compound; space group; system; theory; remark; result; experiment
ordered In₀.₅Ga₀.₅S₀.₅Se₀.₅; Pmn2₁; biaxially strained by +2% in the (001) plane; GGA-PBEsol; doubtful: it relaxed to a cell whose proportions differ from the given one's by over 8%; calculated band gap 1.11 eV; -
TiV2N; P4/nmm; -; r2SCAN meta-GGA; -; volume 11.6 Å³ per atom; -
B3 BeSe; -; -; GGA-PBEsol; -; calculated band gap 2.46 eV; band gap 4.0 eV
SrAg₂GeS₃Se; P1; -; HSE06 hybrid DFT; -; calculated band gap 1.29 eV; -
CaCuBi; Pnma; -; PET-OMat-S (machine-learned potential); -; "shear modulus (Hill average) 22.67 GPa; Young's modulus (Hill average) 58.75 GPa; energy relative to the P63/mmc structure -2.34 meV/atom; Poisson's ratio (Hill average) 0.296; longitudinal speed of sound in a polycrystal 3.317 km/s; transverse speed of sound in a polycrystal 1.786 km/s"; -
VCr₇; I4/mmm; -; r²SCAN+rVV10; -; volume 11.4 Å³ per atom; -
ordered ZnSe₀.₂Te₀.₈; Cm; ε_[001] = +2%, uniaxial; mBJ; -; hole mass (harmonic mean over directions) 0.342 m_e; -
AgZnInSe₃; Cm; -; GGA-PBEsol; -; "lattice constant a 13.81 Å; lattice constant b 4.140 Å; lattice constant c 5.949 Å; density 5.676 g/cm³; mean distance to the nearest neighbour 2.486 Å; β of the conventional cell 115.4 °"; -
ordered PbS₀.₅Te₀.₅; P4/mmm; -; r2SCAN meta-GGA; -; "shear modulus (Hill average) 27.98 GPa; Young's modulus (Hill average) 70.26 GPa; elastic constant C11 84.70 GPa; elastic constant C12 48.43 GPa; elastic constant C13 10.42 GPa"; -
Zr₂InB; R3̄m; -; r²SCAN+rVV10; -; "density of states within about 0.2 eV of the Fermi level 0.528 states/eV per atom; mean Fermi velocity 4.619 10⁵ m/s"; -
FeCoPtPd; Pmmm; -; DFT-LDA; -; net magnetic moment 1.35 μB per atom; -
Fe₃Cu₄; R3; lattice parameters set to Fe₃Ni₄ values; HSE06 hybrid DFT; -; net magnetic moment 1.30 μB per atom; -
K4TaNb3N8; P-4; -; TASK; -; "onset of strong absorption (10 per μm) 3.260 eV; reflectance at 589 nm 17.64 %; refractive index at 589 nm 2.448; extinction coefficient at 589 nm 0.000; refractive index at 193 nm 2.013; extinction coefficient at 193 nm 0.799"; -
C₆H₁₄Cl₂N₂O₂Zn; P1̄; pressure: 3 GPa; rVV10; doubtful; mean electron effective mass 4.06 electron masses; -
Ag₂InNiF₈; P2/m; -; MS1; doubtful: it includes the strain energy of another functional's geometry; formation energy -1.75 eV per atom; -
ordered PdTe₀.₅Se₀.₅S; P1; biaxially strained by +1% in the (001) plane; r2SCAN meta-GGA; -; "lattice constant a 8.271 Å; lattice constant b 8.274 Å; lattice constant c 9.947 Å; density 5.798 g/cm³; mean distance to the nearest neighbour 2.342 Å; shortest distance from Te to its first shell of neighbours 2.434 Å"; -
Sr₄Sb₂S; I4/mmm; -; r2SCAN meta-GGA; -; hole mass (harmonic mean over directions) 0.382 m_e; -
Pd₃InSn₂; P6̄m2; -; GGA-PBEsol; -; volume 20.0 Å³ per atom; -
VTiTaB₃; Imm2; -; MS2; -; density of states within about 0.2 eV of the Fermi level 0.267 states/eV per atom; -
FeCo2Ni; I-4m2; +1.6% biaxial strain in the (001) plane, other dimensions held; DFT-LDA; -; net magnetic moment 1.55 μB per atom; -
Nb₂Co; P3̄m1; biaxially strained by -3% in the (0001) plane; MGGAC; -; calculated band gap 0.00 eV; -
VRu3; I4/mmm; on the lattice of VNi3; r2SCAN meta-GGA; -; calculated band gap 0.00 eV; -
Ti₃V₂Co₃; Immm; -; GGA-PBEsol; -; net magnetic moment 0.25 μB per atom; -
Al₆N₂P₃As; P3m1; -; DFT-LDA; -; volume 16.9 Å³ per atom; -
Si₅H₁₀N₂Te₂; C2/c; pressure: 6 GPa; r²SCAN+rVV10; -; "lattice constant a 10.90 Å; lattice constant b 9.591 Å; lattice constant c 8.634 Å; density 3.201 g/cm³; mean distance to the nearest neighbour 1.605 Å; mean distance from the Si site to its 2 nearest neighbours 1.473 Å"; -
Ge₂H₄O₂SSe; Pc; pressure: 4 GPa; HSE06+BSE; -; refractive index at 589 nm with excitons 2.422; -
FeGe₂F₆; P1̄; -; r2SCAN meta-GGA; -; net magnetic moment 0.44 μB per atom; -
Pd7Ge; Fm-3m; -1.2% biaxial strain in the (001) plane; GFN1-xTB (tight binding); -; volume 15.3 Å³ per atom; -
Y₂HfCu₆; P6/mmm; -; HSE06 hybrid DFT; -; calculated band gap 0.00 eV; -
BaHgAsF; P4/nmm; -; MS0; -; volume 23.3 Å³ per atom; -
Ge₂Bi₂Te₅; Cm; biaxially strained by +0.8% in the (100) plane; HSE06 hybrid DFT; -; "lattice constant a 13.77 Å; lattice constant b 6.182 Å; lattice constant c 9.771 Å; density 6.634 g/cm³; mean distance to the nearest neighbour 2.839 Å; shortest distance from Bi to its first shell of neighbours 2.918 Å"; unstrained Ge2Bi2Te5 (trigonal, P-3m1): density 7.28 g/cm³ (87 K, from X-ray cell)
C₅H₁₁NO₅; Cc; pressure: 6 GPa; rVV10; -; calculated band gap 4.63 eV; -